tetragonal (P42/nmc) ZrO2 with La on 12.5% of the cation sites and compensating vacancies on 3.12% of the O sites, with the dopants filling adjacent cation planes in turn, normal to the polar phase's b axis, stress-free, Zr28La4O62 cell | r2SCAN+rVV10 (remark: the tetragonal cell is distorted, and is tetragonal only on average) | effective coordination number of La 7.7 | average bond length of La 2.451 Å | effective coordination number of Zr 6.6 | average bond length of Zr 2.149 Å | effective coordination number of O 3.3 | average bond length of O 2.166 Å
Hf0.5Zr0.5O2 in the monoclinic P21/c phase with cation-site fractions of 3.12% La and 3.12% Gd and a compensating O-site vacancy fraction of 1.56%, stress-free, one quasi-random Hf15Zr15LaGdO63 cell | r2SCAN+rVV10 | effective coordination number of La 5.8 | average bond length of La 2.365 Å | effective coordination number of Hf 6.6 | average bond length of Hf 2.124 Å | effective coordination number of Zr 6.6 | average bond length of Zr 2.141 Å
rutile-phase TiO2 containing 2 La in place of Ti and 2 F in place of O per 8 formula units, lowest arrangement found, stress-free, space group P1 | r2SCAN+rVV10 (remark: not checked against measurements; the rutile cell is partly reconstructed) | effective coordination number of La 5.7 | maximum displacement of lanthanum atoms from their ideal sites 0.87 Å | maximum displacement of oxygen atoms from their ideal sites 0.74 Å | maximum displacement of fluorine atoms from their ideal sites 0.42 Å
polar orthorhombic (Pca21) ZrO2 with La on 6.25% of the cation sites and compensating vacancies on 1.56% of the O sites, stress-free, one quasi-random Zr30La2O63 cell | r2SCAN+rVV10 | effective coordination number of La 6.6 | average bond length of La 2.395 Å | effective coordination number of Zr 6.6 | average bond length of Zr 2.144 Å | effective coordination number of O 3.3 | average bond length of O 2.149 Å
lanthanum–yttrium co-doped tetragonal ZrO2 (P42/nmc), on 6.25% and 6.25% of cation sites respectively, with 3.12% of O sites vacant as compensation, stress-free, one quasi-random Zr28La2Y2O62 cell | r2SCAN+rVV10 | effective coordination number of La 7.8 | average bond length of La 2.438 Å | effective coordination number of Zr 6.8 | average bond length of Zr 2.158 Å | effective coordination number of Y 7.3 | average bond length of Y 2.322 Å
HfO2:La,Mo (6.25 and 3.12 cat%, respectively) in the monoclinic P21/c phase, stress-free, one quasi-random Hf29La2MoO64 cell | r2SCAN+rVV10 | effective coordination number of La 6.6 | average bond length of La 2.349 Å | effective coordination number of Hf 6.7 | average bond length of Hf 2.129 Å | effective coordination number of Mo 5.6 | average bond length of Mo 1.939 Å
antipolar Pbca Hf0.5Zr0.5O2 co-doped with 3.12% La and 3.12% Y on the cation sublattice and charge-compensated by 1.56% vacancies on the O sublattice, stress-free, one quasi-random Hf15Zr15LaYO63 cell | r2SCAN+rVV10 | effective coordination number of La 6.3 | average bond length of La 2.402 Å | effective coordination number of Hf 6.7 | average bond length of Hf 2.129 Å | effective coordination number of Zr 6.7 | average bond length of Zr 2.149 Å
antipolar orthorhombic (Pbca) ZrO2 with La on 6.25% of the cation sites, Ti on 3.12% of the cation sites and compensating vacancies on 1.56% of the O sites, stress-free, one quasi-random Zr29La2TiO63 cell | r2SCAN+rVV10 | effective coordination number of La 6.6 | average bond length of La 2.393 Å | effective coordination number of Zr 6.7 | average bond length of Zr 2.146 Å | effective coordination number of Ti 6.3 | average bond length of Ti 2.037 Å
antipolar orthorhombic (Pbca) ZrO2 with La on 6.25% of the cation sites and compensating vacancies on 1.56% of the O sites, with the dopants filling adjacent cation planes in turn, normal to the polar phase's c axis, stress-free, Zr30La2O63 cell | r2SCAN+rVV10 | effective coordination number of La 6.1 | average bond length of La 2.365 Å | effective coordination number of Zr 6.8 | average bond length of Zr 2.150 Å | effective coordination number of O 3.4 | average bond length of O 2.154 Å
tetragonal (P42/nmc) HfO2 with La on 12.5% of the cation sites, Ti on 6.25% of the cation sites and compensating vacancies on 3.12% of the O sites, stress-free, one quasi-random Hf26La4Ti2O62 cell | r2SCAN+rVV10 (remark: the tetragonal cell is distorted, and is tetragonal only on average) | effective coordination number of La 7.8 | average bond length of La 2.443 Å | effective coordination number of Hf 6.6 | average bond length of Hf 2.135 Å | effective coordination number of Ti 4.5 | average bond length of Ti 1.907 Å
polar orthorhombic ZrO2 (space group Pca2_1) with 12.5% of the cations replaced by La and 12.5% by Ta, stress-free, one quasi-random Zr24La4Ta4O64 cell | r2SCAN+rVV10 (remark: the polar phase is strongly distorted) | effective coordination number of La 7.2 | average bond length of La 2.401 Å | effective coordination number of Zr 6.3 | average bond length of Zr 2.142 Å | effective coordination number of Ta 5.5 | average bond length of Ta 1.980 Å
charge-compensated La-doped tetragonal Hf0.5Zr0.5O2 (P42/nmc) with La on 6.25% of cation sites and vacancies on 1.56% of O sites, clamped to the polar phase's (111) plane at -2% biaxial strain, in its own lowest orientation, one quasi-random Hf15Zr15La2O63 cell | r2SCAN+rVV10 (remark: the tetragonal cell is distorted, and is tetragonal only on average) | effective coordination number of La 7.4 | average bond length of La 2.435 Å | effective coordination number of Hf 6.5 | average bond length of Hf 2.127 Å | effective coordination number of Zr 6.4 | average bond length of Zr 2.134 Å